formula	case	theory	remark	result
polar orthorhombic (Pca21) HfO2 with Al on 12.5% of the cation sites and compensating vacancies on 3.12% of the O sites	(001) film at -2% biaxial strain, one quasi-random Hf28Al4O62 cell, lowest unconstrained path found for polarization reversal in 32 formula units	DFT-LDA	not checked against measurements; a more distorted form of the stress-free polar phase is lower	switching barrier 1.5 meV per formula unit
Gd- and F-doped o-HfO2 (Pca2₁), Gd on 6.25% of cation sites and F on 3.12% of anion sites	stress-free, one quasi-random Hf30Gd2O62F2 cell, uniform polarization reversal with the polar and spacer layers swapping roles	r2SCAN meta-GGA	not checked against measurements; another path to the same state is lower	switching barrier 69.2 meV per formula unit
wurtzite-structure ZnO with 25% of its cation sites occupied by Ca	(0001) film at -2% biaxial strain, one quasi-random Zn36Ca12O48 cell, uniform polarization reversal through the layered hexagonal structure	DFT-LDA	not checked against measurements	switching barrier 206.7 meV per formula unit; energy of the reversed state relative to the start, with the dopants left in place 5.6 meV per formula unit; spontaneous polarization (half the charge switched along c) 84.0 μC/cm²
polar orthorhombic (Pca21) Hf0.5Zr0.5O2 with Sr on 3.12% of the cation sites, compensating vacancies on 1.56% of the O sites and uncompensated vacancies on 1.56% of the O sites	stress-free, one quasi-random Zr16Hf15SrO62 cell, uniform polarization reversal with oxygen crossing the cation planes, through Pbcm	HSE06 on r2SCAN+rVV10 geometries	not checked against measurements	switching barrier 172.2 meV per formula unit
wurtzite GaN with Mg on 8.33% of the cation sites and Hf on 8.33% of the cation sites	(0001) film at -2% biaxial strain, one quasi-random Ga40Mg4Hf4N48 cell, lowest unconstrained path found for polarization reversal in 48 formula units	DFT (PBEsol)	not checked against measurements	switching barrier 105.8 meV per formula unit
polar orthorhombic (Pca21) Hf0.5Zr0.5O2 with Ca on 6.25% of the cation sites and compensating vacancies on 3.12% of the O sites	(111) film at 0% biaxial strain, one quasi-random Hf15Zr15Ca2O62 cell, lowest unconstrained path found for polarization reversal in 32 formula units	DFT-LDA	not checked against measurements	switching barrier 28.2 meV per formula unit
polar orthorhombic (Pca21) Hf0.5Zr0.5O2 with Y on 6.25% of the cation sites and Ta on 6.25% of the cation sites	(001) film at +2% biaxial strain, one quasi-random Hf14Zr14Y2Ta2O64 cell, uniform polarization reversal with oxygen crossing the cation planes, through Pbcm	HSE06 on r2SCAN+rVV10 geometries	not checked against measurements	switching barrier 192.1 meV per formula unit
polar orthorhombic (Pca21) ZrO2 with Si on 3.12% of the cation sites and Sn on 3.12% of the cation sites	stress-free, one quasi-random Zr30SiSnO64 cell, uniform polarization reversal with the polar and spacer layers swapping roles	r2SCAN meta-GGA	not checked against measurements	switching barrier 7.8 meV per formula unit; energy of the reversed state relative to the start, with the dopants left in place -5.3 meV per formula unit; spontaneous polarization (half the charge switched along c) 37.5 μC/cm²
Hf0.5Zr0.5O2 (Pca2₁) doped with Sn at 6.25% of the cation sublattice	(001) film at 0% biaxial strain, one quasi-random Hf15Zr15Sn2O64 cell, lowest unconstrained path found for polarization reversal in 32 formula units	HSE06 on r2SCAN+rVV10 geometries	not checked against measurements	switching barrier 40.9 meV per formula unit
V- and N-doped o-ZrO2 (Pca2₁), V on 3.12% of cation sites and N on 1.56% of anion sites	stress-free, one quasi-random Zr31VO63N cell, uniform polarization reversal with the polar and spacer layers swapping roles	r2SCAN+rVV10	not checked against measurements	switching barrier 36.2 meV per formula unit; energy of the reversed state relative to the start, with the dopants left in place 8.9 meV per formula unit; spontaneous polarization (half the charge switched along c) 50.0 μC/cm²
polar Pca2₁ HfO2 with cation-site fractions of 12.5% Y and 6.25% W	stress-free, one quasi-random Hf26Y4W2O64 cell, uniform polarization reversal with the polar and spacer layers swapping roles	r2SCAN+rVV10	not checked against measurements; another path to the same state is lower	switching barrier 71.1 meV per formula unit
wurtzite AlN co-doped with Mg (16.7% of cation sites) and Zr (16.7% of cation sites)	(0001) film at -3% biaxial strain, one quasi-random Al32Mg8Zr8N48 cell, uniform polarization reversal through the layered hexagonal structure	HSE06 on r2SCAN+rVV10 geometries	not checked against measurements	switching barrier 466.3 meV per formula unit
polar orthorhombic Hf0.5Zr0.5O2 (space group 29) with cation-site Be at 3.12% and compensating O vacancies on 1.56% of the O sublattice	(001) film at -2% biaxial strain, one quasi-random Zr16Hf15BeO63 cell, uniform polarization reversal with oxygen crossing the cation planes, through Pbcm	DFT (PBEsol)	not checked against measurements	switching barrier 120.5 meV per formula unit; energy of the reversed state relative to the start, with the dopants left in place 4.6 meV per formula unit; spontaneous polarization (half the charge switched along c) 65.1 μC/cm²
wurtzite AlN co-doped with Zn (8.33% of cation sites) and Hf (8.33% of cation sites)	(0001) film at +1% biaxial strain, one quasi-random Al40Zn4Hf4N48 cell, lowest unconstrained path found for polarization reversal in 48 formula units	HSE06 on r2SCAN+rVV10 geometries	not checked against measurements	switching barrier 75.3 meV per formula unit
wurtzite GaN co-doped with Li (4.17% of cation sites) and Hf (8.33% of cation sites)	stress-free, one quasi-random Ga42Hf4Li2N48 cell, uniform polarization reversal through the layered hexagonal structure	r2SCAN+rVV10	not checked against measurements	switching barrier 367.4 meV per formula unit; energy of the reversed state relative to the start, with the dopants left in place -0.2 meV per formula unit; spontaneous polarization (half the charge switched along c) 129.6 μC/cm²
polar orthorhombic Hf0.25Zr0.75O2 (space group 29) with cation-site La at 6.25% and compensating O vacancies on 1.56% of the O sublattice	stress-free, one quasi-random Zr23Hf7La2O63 cell, uniform polarization reversal with oxygen crossing the cation planes, through Pbcm	DFT-LDA	not checked against measurements	switching barrier 128.5 meV per formula unit; energy of the reversed state relative to the start, with the dopants left in place 4.6 meV per formula unit; spontaneous polarization (half the charge switched along c) 65.1 μC/cm²
ZrO2 (Pca2₁) doped with Ti at 12.5% of the cation sublattice	(111) film at -2% biaxial strain, one quasi-random Zr28Ti4O64 cell, uniform polarization reversal through the tetragonal structure	HSE06 on r2SCAN+rVV10 geometries	not checked against measurements; the tetragonal structure is distorted	switching barrier 14.0 meV per formula unit
wurtzite GaN with Be on 25% of the cation sites and Zr on 25% of the cation sites	stress-free, one quasi-random Ga24Be12Zr12N48 cell, lowest unconstrained path found for polarization reversal in 48 formula units	r2SCAN meta-GGA	not checked against measurements	switching barrier 60.3 meV per formula unit
wurtzite-structure AlN with 33.3% of its cation sites occupied by Y	(0001) film at +2% biaxial strain, one quasi-random Al32Y16N48 cell, lowest unconstrained path found for polarization reversal in 48 formula units	r2SCAN meta-GGA	not checked against measurements	switching barrier 30.3 meV per formula unit
wurtzite-structure GaN with 16.7% of its cation sites occupied by In	(0001) film at +2% biaxial strain, one quasi-random Ga40In8N48 cell, lowest unconstrained path found for polarization reversal in 48 formula units	DFT-LDA	not checked against measurements	switching barrier 107.0 meV per formula unit
Pca2₁ Hf0.5Zr0.5O2 with an uncompensated oxygen-vacancy concentration of 1.56% of the O sublattice	(111) film at +2% biaxial strain, one quasi-random Hf16Zr16O63 cell, uniform polarization reversal with the polar and spacer layers swapping roles	r2SCAN meta-GGA	not checked against measurements; another path to the same state is lower	switching barrier 56.4 meV per formula unit
wurtzite GaN co-doped with Ca (16.7% of cation sites) and Hf (16.7% of cation sites)	(0001) film at 0% biaxial strain, one quasi-random Ga32Ca8Hf8N48 cell, lowest unconstrained path found for polarization reversal in 48 formula units	DFT (PBEsol)	not checked against measurements	switching barrier 78.2 meV per formula unit
polar orthorhombic (Pca21) Hf0.5Zr0.5O2 with Ga on 3.12% of the cation sites and P on 3.12% of the cation sites	stress-free, one quasi-random Hf15Zr15GaPO64 cell, uniform polarization reversal with the polar and spacer layers swapping roles	r2SCAN meta-GGA	not checked against measurements; another path to the same state is lower	switching barrier 49.9 meV per formula unit
wurtzite Al0.67Sc0.33N co-doped with Mg (2.08% of cation sites) and Si (2.08% of cation sites)	stress-free, one quasi-random Al30Sc16SiMgN48 cell, uniform polarization reversal through the layered hexagonal structure	r2SCAN+rVV10	not checked against measurements	switching barrier 83.8 meV per formula unit; energy of the reversed state relative to the start, with the dopants left in place 6.1 meV per formula unit; spontaneous polarization (half the charge switched along c) 111.0 μC/cm²